amorphous In2O3, In atom (with a share of the trapped electrons; neighbours O at 2.18, 2.19, 2.20 and 2.23 Å; nearest metal In at 2.86 Å; 1.82 Å from the defect) at an O vacancy (charge 0; the missing O was bonded to 3 In; nearest metals In at 1.8 Å, In at 1.8 Å, In at 2.5 Å, In at 3.4 Å and In at 3.7 Å) by r²SCAN (remark: not checked against measurements; a learned potential made the glass; with the core hole its sign may differ) -> initial-state In 1s binding-energy shift (relative to its element's mean in the defect-free film) 0.74 eV, initial-state In 1s binding-energy shift (relative to the same atom without the defect) 0.38 eV
an extra Ti atom in amorphous Ti47N33O20, relaxed from the largest voids, mean over sites by RPBE on r2SCAN geometries (remark: the same calculation in r2SCAN missed its lab check; a learned potential made the glass; single hops understate the barrier to diffusion) -> barrier of the easiest single hop 1.31 eV, solution energy at the easiest hop's saddle (against bulk Ti) 0.78 eV
bare W(110), reaction HfCp(NMe2)3 → C11H22HfN3* + H* (by C-H scission; HfCp(NMe2)3 = (cyclopentadienyl)tris(dimethylamido)hafnium) at a full inhibitor layer of trimethoxy(phenyl)silane (bound by SiPh(OMe)3 → SiC9H13O3* + ½ H2; 1.3 per nm²), less one molecule per cell,, 1.48 nm² cell by r2SCAN+rVV10 (remark: not checked against measurements; a spectator ligand has slipped on or left its metal) -> reaction energy (from the separated reactants to the adsorbed products) -2.63 eV
In-doped wurtzite Al$_{0.75}$Sc$_{0.25}$N with In on 2.08% of cation sites, zero pressure, one Al$_{35}$Sc$_{12}$InN$_{48}$ SQS by LDA (remark: the same calculation in r2SCAN+rVV10 missed its lab check) -> electromechanical coupling kt² 17.8 %